Simulation summary

| formula | case | method | remark | binding energy E_b of the zinc 2p3/2 level with respect to the vacuum level of the surface without adsorbates (calibrated to one measured line) [eV] |
|---|---|---|---|---|
| bare a-InGaZnO4 | surface Zn atom (bonded to 3 O, and to N of the adsorbate; 1.7 Å below the adsorbate-free surface's top heavy atom) beside intact adsorbed N2O, adsorption density 0.86 nm⁻² | r2SCAN ΔSCF on r2SCAN+rVV10 geometries | its lab check passed, but had no case like this; one small patch, and a learned potential made the glass; its calibration, in a metal, may not carry over | 1027.85 |